Calculated properties

PET-OMat-S (machine-learned potential) predicts that a v_Al[0] center in purple plague (AuAl₂) (Fm3̄m, No. 225) (Au-rich environment, 24 atoms per supercell) has a defect formation energy of 0.80 eV.